According to r2SCAN meta-GGA, Zr3Cu4Si4 in Immm has an average Bader charge of Zr of 1.53 e, an average Bader charge of Cu of -0.40 e and an average Bader charge of Si of -0.75 e.
According to r2SCAN meta-GGA, Sc2RuAg in Fm-3m has an average Bader charge of Sc of 1.52 e, an average Bader charge of Ru of -1.86 e and an average Bader charge of Ag of -1.17 e.
At the r²SCAN+rVV10 level, C12H16CaN12O16Rb2 in C2/m shows an average Bader charge of Rb of 0.91 e, an average Bader charge of Ca of 1.66 e, an average Bader charge of C of 1.97 e, an average Bader charge of O of -1.27 e, an average Bader charge of N of -1.34 e and an average Bader charge of H of 0.58 e.
At the r2SCAN meta-GGA level, Na2Ga2As3 in P21/c shows an average Bader charge of Na of 0.84 e, an average Bader charge of Ga of 0.65 e and an average Bader charge of As of -0.99 e.
At the r²SCAN+rVV10 level, Rb2Tl2SnBr6 in C2/m shows an average Bader charge of Rb of 0.84 e, an average Bader charge of Tl of 0.67 e, an average Bader charge of Sn of 1.19 e and an average Bader charge of Br of -0.70 e.
At the r2SCAN meta-GGA level, MgNi3N in Pm-3m shows an average Bader charge of Mg of 1.59 e, an average Bader charge of Ni of -0.10 e and an average Bader charge of N of -1.27 e.
According to r2SCAN meta-GGA, Hf3CuAl3Ge2 in P-62m has an average Bader charge of Hf of 1.33 e, an average Bader charge of Cu of -2.78 e, an average Bader charge of Al of 1.17 e and an average Bader charge of Ge of -2.36 e.
At the r²SCAN+U level, MnP2O8 in C2/c shows an average Bader charge of Mn of 2.18 e, an average Bader charge of P of 3.87 e and an average Bader charge of O of -1.24 e.